Q: What does r2SCAN+rVV10 give for the W-on-S substitutional defect in suspended monolayer 2H-WS₂ subjected to 2% equibiaxial tension (remark: such values missed their lab check)?
A: The ε(+1/0) − Ev is 0.38 eV, the donor ionization energy (+1/0) is 1.09 eV, the (+1/0) charge transition level relative to the vacuum level is -5.44 eV, the acceptor ionization energy (0/-1) is 1.45 eV, the Ec − ε(0/-1) is 0.02 eV and the (0/-1) charge transition level relative to the vacuum level is -4.37 eV.

Task: estimate the r2SCAN+rVV10 result for the reaction HfCp(NMe2)3 → Hf(C5H5)(NMe2)2* + NMe2* (HfCp(NMe2)3 = (cyclopentadienyl)tris(dimethylamido)hafnium) at a full inhibitor layer of CF3COOH (bound by CF3COOH → C2O2F3* + ½ H2; 6.3 per nm²), less one molecule per cell, on Ru(0001) (clean surface) (1.57 nm² supercell) (remark: an unconfirmed saddle; the inhibitors move aside, over an unknown barrier).
Answer: interatomic distance between the reacting hafnium and nitrogen atoms at the transition state 3.12 Å and interatomic distance between the reacting nitrogen and ruthenium atoms at the transition state 3.84 Å

Task: estimate the r2SCAN-D4//PBE0-D3(BJ) result for the gas-phase reaction Hf(nBu)Cl3 → HfCl3 + nBu (remark: not checked against measurements).
Answer: reaction enthalpy for bond cleavage at 298 K 286.8 kJ/mol

Task: estimate the HSE06 ΔSCF on r2SCAN+rVV10 geometries result for a Hf atom (in Cl2Hf; bonded to 2 Cl, and to 4 O of the surface) of the adsorbed product of the step O-H* + O-HfCl3* → (O)2HfCl2* + HCl (earlier: HfCl4 binds at O-H and loses Cl as HCl) on hydroxylated α-Al₂O₃(0001) surface with 15.3 bridging OH groups per nm² (coverage = 0.73/nm2) (remark: its lab check passed, but had no case like this; its calibration, in a metal, may not carry over; the product may have lower forms; less sure for a transition metal in a compound).
Answer: Hf 4f7/2 core-level binding energy (CLBE, from the surface's pre-adsorption vacuum level, aligned to one measured peak) 20.54 eV

Q: What does RPBE give for the F-H pair (Fᵢ–Hᵢ) in diamond-cubic germanium [Fd-3m] (C_3v configuration in the 0 charge state, lattice constants fixed at measured values) (remark: the structure may be metastable in r2SCAN)?
A: The length of the shortest H–Ge bond at the defect center in a supercell of 64 lattice sites with single-k-point sampling is 1.568 Å and the d(F–Ge) at the defect (64-atom host supercell, 1 k-point) is 1.946 Å.

Task: estimate the a collision-limit estimate on r2SCAN-D4//PBE0-D3(BJ) result for the gas-phase reaction ReCp(CO)2(thf) → ReCp(CO)(thf) + CO (thf: tetrahydrofuran) (remark: not checked against measurements).
Answer: log₁₀ of the upper-bound high-pressure-limit rate coefficient in s⁻¹ at 200 °C -12.9, log₁₀ of the upper-bound high-pressure-limit rate coefficient in s⁻¹ at 300 °C -7.5 and log₁₀ of the upper-bound high-pressure-limit rate coefficient in s⁻¹ at 400 °C -3.7

Task: estimate the HSE06-D3(BJ) on r2SCAN+rVV10 geometries result for few-layer WSe₂ (N = 4) with AbA BaB AbA BaB stacking order (atomic planes listed from the bottom, A/B/C for anions and a/b/c for cations) (remark: not checked against measurements).
Answer: electrostatic potential difference (vacuum above minus vacuum below) -0.1 mV and 2D polarization Pz (+z upward, normal to the layers) -0.001 pC/m

Q: What does HISS give for the Li-H pair (Li_Ga–Hᵢ) in wurtzite gallium nitride (net magnetization 2 μB (q = +1), 1 μB (q = 0)) (remark: such values missed their lab check)?
A: The spectral width of the emission at T = 0 K (e⁻ capture, initial q = +1) is 0.47 eV.